amorphous Fe69B23Nb8 was studied in r2SCAN (remark: a learned potential made the glass; the density missed its lab check), where its Young's modulus equals 165.768 GPa, its mean coordination by solid-angle shells equals 12.080 and its mean bond length by solid-angle shells equals 2.486 Å.

Within HSE06, the point defect P_Si in beta-triboron silicide (on the 8i (0.23, 0.25, 0.56) site) is found to have a (+/0) CTL above the VBM of 1.53 eV and a (+/0) CTL below the CBM of 0.65 eV.

The point defect Nb_Sn in BiSnSbO6 [P-31c] was studied in r²SCAN with HSE06 band edges, where its classical barrier for nonradiative hole capture in charge state 0 equals 0.92 eV.

Within r²SCAN+rVV10 with HSE06 band edges, the 2D heterostructure MoSe2/BiTeCl (remark: unreliable, as it has next to no gap; this method failed a lab check: barrier for holes) is found to have a band offset VBM(BiTeCl) − VBM(MoSe2) of -1.516 eV.

Within r²SCAN with HSE06 band edges, W on Ta's site in BaTaF7 [Pa-3] is found to have a 0–0 transition energy for hole capture starting from charge state 0 of 5.13 eV, a Franck–Condon shift for hole capture at charge 0 of 1.33 eV, an average phonon energy for hole capture in charge state 0 of 65 meV, a lower bound on the Huang–Rhys factor S for hole capture in charge state 0 of 20.5, a classical barrier for nonradiative hole capture in charge state 0 of 2.70 eV and an emission peak energy for radiative hole capture in charge state 0 of 3.80 eV.

Within r²SCAN+rVV10, PaPuBr6 [C2/m] is found to have a number of 6d electrons per protactinium atom in filled states of 2.0, a number of 5f electrons per protactinium atom in filled states of 2.0, a centre of gravity of the occupied Pa 5f states with respect to the Fermi energy of -1.39 eV, a number of 6d electrons per plutonium atom in filled states of 1.5, a number of 5f electrons per plutonium atom in filled states of 5.7 and a centre of gravity of the occupied Pu 5f states with respect to the Fermi energy of -0.69 eV.

MgAgAu2 [Pmmn] was studied in r2SCAN, where its EFG tensor eigenvalue Vzz for Au equals -6.62 ×10²¹ V/m², its EFG asymmetry (Au) equals 0.13, its magnitude of the Au quadrupole coupling constant equals 87.5 MHz and its highest-frequency Au NQR line equals 43.9 MHz.

The point defect Zr_Hf in ordered Hf0.875Zr0.125O2 [P-1] (most favourable growth environment for this defect, position 2i, (x, y, z) = (0.33, 0.09, 0.97)) was studied in r²SCAN with HSE06 band edges, where its defect formation energy ΔHD,q (q = 0, EF = EV) equals 0.01 eV.

Within r2SCAN, LaIrGe [I41md] is found to have a root-mean-square displacement of La along one axis at 0 K of 0.039 angstrom, a root-mean-square displacement of Ir along one axis at 0 K of 0.034 angstrom and a root-mean-square displacement of Ge along one axis at 0 K of 0.041 angstrom.

Within r²SCAN+rVV10 with HSE06 band edges, eulytite-type Bi4Ge3O12(110) on a γ-Sr2GeSe4(100) substrate (remark: this method missed its lab check) is found to have a band offset CBM(Bi4Ge3O12) − CBM(Sr2GeSe4) of 0.81 eV.

Within r2SCAN, HfPt2Au [Pmmn] is found to have an EFG tensor eigenvalue Vzz for Au of 18.6 ×10²¹ V/m², an EFG asymmetry (Au) of 0.20, a magnitude of the Au quadrupole coupling constant of 246 MHz and a highest-frequency Au NQR line of 124 MHz.

Bi2Se3 (bismuth triselenide) [P21/m] was studied in HSE06 with spin–orbit coupling, where its equilibrium electron-hole pair density of the undoped crystal at 300 K equals 9.6e+13 cm^-3.

Nb6MnGa [Pm-3] was studied in r2SCAN, where its mean spins by Hirshfeld partitioning (Mn) equals 2.99 μB.

The neutral point defect V_Nb in CoNb3S6 [P6322] (Wyckoff position 4f (1/3, 2/3, 0.5), Nb-rich conditions) was studied in r2SCAN (remark: ends as Co on Nb's site beside a vacancy of Co), where its ΔEf equals 4.68 eV.

TaMoPt2 [I4/mmm] was studied in r2SCAN, where its EFG tensor eigenvalue Vzz for Ta equals 4.30 ×10²¹ V/m², its magnitude of the Ta quadrupole coupling constant equals 330 MHz, its highest-frequency Ta NQR line equals 70.7 MHz and its EFG tensor eigenvalue Vzz for Mo equals 0.25 ×10²¹ V/m².

Within r2SCAN, the 197Au Mössbauer spectrum of Nb2VAuN [P4/mmm] is found to have an Au quadrupole splitting of -0.96 mm/s, an EFG tensor eigenvalue Vzz for Au of -9.05 ×10²¹ V/m² and an EFG asymmetry (Au) of 0.00.

Within r2SCAN, Au-197 Mossbauer data on MgPt2Au [I4/mmm] is found to have an Au quadrupole splitting of -1.52 mm/s, an EFG tensor eigenvalue Vzz for Au of -14.3 ×10²¹ V/m² and an EFG asymmetry (Au) of 0.00.

Within r2SCAN, RbBaFeH6 [F-43m] is found to have a magnetic moment at the Fe site of 0.86 Bohr magnetons.

Rh(111)/SiO2(111) (α-cristobalite structure) was studied in r²SCAN+rVV10 (remark: this method failed a lab check: a work of adhesion's change between two substrates), where its reversible work per unit area to separate the interface into two free surfaces equals 0.33 J/m², its adhesion work (no more than twice the surface energy of the metal) equals 0.33 J/m² and its contact angle θ equals 151 degrees.

Within r²SCAN with spin–orbit coupling, MgMn3C [P4mm] is found to have an orbital moment μL of C for spins parallel to the c axis of -0.003 Bohr magnetons and a carbon orbital moment m_orb for S ∥ a of 0.000 Bohr magnetons.

The point defect Nb_Hf in NASICON-type NaHf2(AsO4)3 was studied in r²SCAN with HSE06 band edges, where its 0–0 transition energy for hole capture starting from charge state -1 equals 3.63 eV.

Ta2NiS5 (tantalum nickel sulfide) [Cmcm] was studied in HSE06 with spin–orbit coupling, where its thermoelectric power of the undoped crystal parallel to the a axis at 600 K equals 1 μV K⁻¹.

VTe2 (vanadium(IV) telluride) [P63/mmc] was studied in r²SCAN+rVV10, where its Drude plasma frequency equals 2.29 eV, its r.m.s. Fermi speed equals 3.43 ×10⁵ m/s, its product of resistivity and mean free path equals 38.8 ×10⁻¹⁶ Ω m², its minimum unscreened plasma frequency equals 1.68 eV, its ωp,max equals 2.54 eV and its product of resistivity and electron mean free path along the most favourable axis equals 30.4 ×10⁻¹⁶ Ω m².

ReIr [P-6m2] was studied in r2SCAN, where its EFG tensor eigenvalue Vzz for Re equals 6.80 ×10²¹ V/m², its magnitude of the Re quadrupole coupling constant equals 319 MHz, its highest-frequency Re NQR line equals 95.7 MHz, its EFG tensor eigenvalue Vzz for Ir equals -13.9 ×10²¹ V/m² and its EFG asymmetry (Ir) equals 0.00.

Sc2Mg2Fe [I4/mmm] was studied in r²SCAN with spin–orbit coupling, where its MAE/V equals -0.22 MJ/m³ and its magnetocrystalline anisotropy (MCA) equals -0.14 meV per magnetic atom.

CsAsF4 (cesium tetrafluoroarsenite) [P21] was studied in r2SCAN, where its ferroelectric switching barrier (upper bound) equals 20.0 meV per atom, its upper bound to the double-well depth of the polar distortion equals 9.9 meV per atom and its excess energy of the non-polar reference phase over the polar crystal equals 9.9 meV per atom.

FeRh2Cu [P4/mmm] was studied in r²SCAN with spin–orbit coupling, where its orbital moment μL of Fe for spins parallel to the c axis equals 0.064 Bohr magnetons, its orbital moment μL of Rh for spins parallel to the c axis equals 0.055 Bohr magnetons, its iron orbital moment m_orb for S ∥ a equals 0.056 Bohr magnetons, its rhodium orbital moment m_orb for S ∥ a equals 0.059 Bohr magnetons and its copper orbital moment m_orb for S ∥ a equals 0.000 Bohr magnetons.

Within r2SCAN, Sc2RhGe2 [P4/mbm] is found to have a universal elastic anisotropy index of 3.6.

VRhPtZn [P4mm] was studied in r2SCAN, where its EFG tensor eigenvalue Vzz for Pt equals 9.40 ×10²¹ V/m² and its EFG asymmetry (Pt) equals 0.00.

Within r2SCAN, La2Mg4CoIr [Amm2] is found to have an EFG asymmetry (Co) of 0.59, an EFG tensor eigenvalue Vzz for Ir of 29.4 ×10²¹ V/m² and an EFG asymmetry (Ir) of 0.95.

Ca5Cu2Au [I4/mcm] was studied in r2SCAN, where its EFG tensor eigenvalue Vzz for Au equals -14.2 ×10²¹ V/m², its EFG asymmetry (Au) equals 0.00, its magnitude of the Au quadrupole coupling constant equals 188 MHz and its highest-frequency Au NQR line equals 93.9 MHz.

P-type conduction in SrAlO(BO3) [Pccn] was studied in HSE06 with spin–orbit coupling (remark: The holes are so heavy that they may hop rather than move in bands, which the calculation assumes), where its Seebeck coefficient at 300 K and a carrier concentration of 1e+21 cm⁻³ equals 178 μV K⁻¹.